crystal; symmetry; case; theory; result
AgMg2GeTe4; I-42m; -; r2SCAN+rVV10; states at the Fermi level 0.50 per eV per atom
CsF6H3Pb; R-3; -; HSE06 hybrid DFT; calculated band gap 6.70 eV
Bi2Ca4Sn; C2/m; -; r2SCAN+rVV10; "reflectance (450 nm) 45 %; reflectance (550 nm) 43 %; reflectance (633 nm) 47 %; reflectance (650 nm) 48 %"
CH6BeBr3P; Pc; -; r2SCAN+rVV10; "hole mass (along b) 7.2 m_e; hole mass (at 7° from [10−1]) 48 m_e"
AlBi3Te6; Cmc2_1; -; r2SCAN+rVV10; "field gradient Vzz (Al) -1.21 ×10²¹ V/m²; field gradient's asymmetry (Al) 0.08; quadrupole coupling size (Al) 4.28 MHz; highest NQR line (Al) 1.28 MHz"
strontium magnesium molybdate (Sr2MgMoO6); Fm-3m; -; r2SCAN shifted to the HSE06 gap; "onset of direct absorption at 10 per μm 4.12 eV; direct absorption at 589 nm 0.00 per μm; efficiency of an ideal solar cell 0.5 μm thick by direct absorption 0.7 %"
Br2Cl4Rb2Re; I4/mmm; -; r2SCAN+rVV10; magnetic moment 0.00 μB per atom
S8Ta5; P6_3/mmc; -; r2SCAN meta-GGA; "elastic constant (C11) 229 GPa; elastic constant (C12) 63.4 GPa; elastic constant (C13) 50.8 GPa; elastic constant (C33) 162 GPa; elastic constant (C44) 64.2 GPa"
C4H4N6S4Zn; P2_12_12_1; -; r2SCAN+rVV10; "electron mass (along a) 2.2 m_e; electron mass (along c) 3.1 m_e; electron mass (along b) 6.1 m_e"
CdVF6; P-1; -; r2SCAN+U; "elastic constant (C44) 27.5 GPa; elastic constant (C55) 30.1 GPa; elastic constant (C66) 14.2 GPa; elastic constant (C14) -13.2 GPa; elastic constant (C15) 11.9 GPa; elastic constant (C16) -2.3 GPa"
Cl6CsNaPt; P312; -; r2SCAN+rVV10; "electron density of states mass 10 m_e; effective density of conduction states at 300 K 8.2e+20 per cm³; distance to the next conduction band 0.03 eV; hole mass 9.1 m_e; hole density of states mass 14 m_e; effective density of valence states at 300 K 1.3e+21 per cm³"
VCr3Pd12; P4/mmm; -; r2SCAN meta-GGA; states at the Fermi level 1.13 per eV per atom
Fe4V3Zn; R-3m; -; r2SCAN meta-GGA; "Curie temperature 1330 K; mean field temperature 1880 K; Curie Weiss temperature -2900 K; magnon bandwidth 859 meV"
GeNi5Zn2; I4/mmm; -; r2SCAN meta-GGA; states at the Fermi level 0.53 per eV per atom
BrGeMnO2; P2_1/m; -; r2SCAN+U+rVV10; electron effective mass 3.30 electron masses
Au3Ca4Pt; Pmm2; -; r2SCAN meta-GGA; "elastic constant (C44) 29.4 GPa; elastic constant (C55) 20.1 GPa; elastic constant (C66) 30.9 GPa"
Mn3Pt12Rh; P4/mmm; -; r2SCAN meta-GGA; "states at the Fermi level per eV per atom of its element (Mn 3d) 0.18; states at the Fermi level per eV per atom of its element (Rh 4d) 1.46; states at the Fermi level per eV per atom of its element (Pt 5d) 0.86"
Ag2InMg; P6_3/mmc; -; r2SCAN meta-GGA; volume 20.1 Å³ per atom
BaFeLa2S5; I4/mcm; -; r2SCAN with spin–orbit coupling; "magnetic anisotropy constant 0.0067 MJ/m³; magnetic anisotropy energy 0.0090 meV per magnetic atom"
La5Te6; C2/m; -; r2SCAN+rVV10; "mean Bader charge (La) 1.59 e; mean Bader charge (Te) -1.33 e"
Co3ScZn9; C2/m; -; r2SCAN meta-GGA; "elastic constant (C44) 92.3 GPa; elastic constant (C55) 51.9 GPa; elastic constant (C66) 46.4 GPa; elastic constant (C15) -4.0 GPa; elastic constant (C25) -4.3 GPa; elastic constant (C35) 4.4 GPa"
Ta6Cr5Ru; Immm; -; r2SCAN meta-GGA; "mean Bader basin volume (Ta) 15.7 Å³; mean Bader basin volume (Cr) 13.2 Å³; mean Bader basin volume (Ru) 19.2 Å³"
Ba3CaO6Pb2; P-3m1; -; r2SCAN meta-GGA; "electrons per atom (filled shells, O 2p) 5.2; band centre from the valence band top (filled shells, O 2p) -1.31 eV"
Y3As2; P-3m1; -; r2SCAN+rVV10; volume 27.3 Å³ per atom
SrAu2SnGe; P4/nmm; -; r2SCAN meta-GGA; "reflectance (450 nm) 48 %; reflectance (550 nm) 45 %; reflectance (633 nm) 48 %; reflectance (650 nm) 50 %"
Pd2TiSb; P4/mmm; -; r2SCAN meta-GGA; "reflectance (450 nm) 49 %; reflectance (550 nm) 49 %; reflectance (633 nm) 45 %; reflectance (650 nm) 45 %"
Mg2P3Sr2; C2/m; -; r2SCAN meta-GGA; bulk modulus 55 GPa
BiSb4Sn5; I4/mmm; Sb-121 Mossbauer data; r2SCAN+rVV10; mean isomer shift against InSb -1.38 mm/s
K2Pd3As; R-3m; -; r2SCAN meta-GGA; "permittivity at 633 nm (ε1) -0.72; permittivity at 633 nm (ε2) 11"
Ag5Ga2La; Immm; -; r2SCAN meta-GGA; "field gradient Vzz (La) -8.71 ×10²¹ V/m²; field gradient's asymmetry (La) 0.57; quadrupole coupling size (La) 43.4 MHz; highest NQR line (La) 8.99 MHz; field gradient Vzz (Ga) -3.82 ×10²¹ V/m²; field gradient's asymmetry (Ga) 0.88"
NiPt2Rh; P4/mmm; -; r2SCAN meta-GGA; bulk modulus 243 GPa
ThNi4Cd; F-43m; -; r2SCAN meta-GGA; "permittivity at 633 nm (ε1) -1.9; permittivity at 633 nm (ε2) 20"